First-principles data

Crystal & Symmetry & System & Functional & Remark & Result \\
\hline
Pd4Hg3 & #71 & - & DFT-HSE06 & - & atomic volume 17.2 Å3/atom \\
LaB2 & #191 & - & LDA (VWN) & - & density of states within about 0.4 eV of the Fermi energy 0.573 states/eV per atom \\
Ba2AgO3 & Immm & Pb substituting for Ag, 11.1% Pb & DFT-r2SCAN & - & lattice parameter a 3.764 Å; b-axis length 4.323 Å; length of lattice vector c 13.55 Å; average distance from the impurity site to the 4 nearest atoms 2.294 Å; per-atom volume change ΔV/V0 1.058 % \\
Ir2CoPt & #99 & - & DFT-PBEsol & - & density of states within about 0.4 eV of the Fermi energy 1.177 states/eV per atom; spin polarization P close to the Fermi level -14.00 %; maximum local spin moment 1.456 μ_B \\
FePd2O6 & #162 & sheet, 1L nanosheet & rVV10 & doubtful & E_form -0.66 eV per atom \\
HfSeTe & - & neutral Se vacancy defect (site 2 of 3) in a sheet, supercell of 27 atoms & DFT-HSE06 & doubtful & ionization potential (IP) 4.54 eV \\
Ga2Al5Sb7 & R3m & neutral Al vacancy (site 4 of 5), 42-atom cell & DFT-r2SCAN & doubtful & computed maximum gap around the Fermi energy 0.473 eV \\
HfMoO5 & #15 & - & DFT-HSE06 & doubtful: it relaxed to a cell whose proportions differ from the given one's by over 8% & atomic volume 17.2 Å3/atom \\
TaNb6Ru7 & #2 & Nb-site Hf (8-fold site), substitution level 1/12 & DFT-r2SCAN & - & density of states within about 0.4 eV of the Fermi energy 0.429 states/eV per atom \\
Ga2Se2Te & #109 & Te-site As, substitution level 1/6 & DFT-PBEsol & - & substitution energy 1.34 eV \\
Pd2S3 & #59 & neutral Pd vacancy defect, Pd-rich limit, 30-atom supercell & rVV10 & - & E_f 1.53 eV \\
Mg2Ni3As & #194 & - & DFT-r2SCAN & - & density of states within about 0.4 eV of the Fermi energy 0.492 states/eV per atom \\